r²SCAN+rVV10 gives the band of the antisymmetric Ge-O stretch of OH bonded to Ge (one mode per cell) at the reacting site before the step Ge-O-H* + HfCl4 → Ge-O-HfCl3* + HCl (earlier: GeCl4 binds at O-H and loses Cl as HCl, then H2O replaces the grafted group's Cl with OH, releasing HCl (three times)) on (101)-oriented alpha-cristobalite SiO₂ with 4.9 Q3 Si-OH surface sites per nm² (1.6 nm² supercell) (remark: such values missed their lab check in r2SCAN+rVV10) a harmonic wavenumber of 771 cm-1 and a harmonic wavenumber with D in place of H of 758 cm-1.